Cd2Zn2S3Te(11-20) (No. 160), 10.1 Å thick film by PBEsol => CBM depth below vacuum 4.04 eV
HfCo4Zn8 (No. 12), neutral vacant zinc site (Va_Zn) (14-fold site), supercell of 26 atoms by HSE03 => D(E) averaged from about 0.4 eV below to about 0.4 eV above E_F 0.318 states/eV per atom, spin polarization P close to the Fermi level 4.61 %, net μ_spin per cell 13.51 μB, highest spin magnetic moment among all atomic sites 1.814 μB